crystal, symmetry, functional, ΔEf [eV/atom]
RbNaHgF6, #149, DFT (PBEsol), -1.8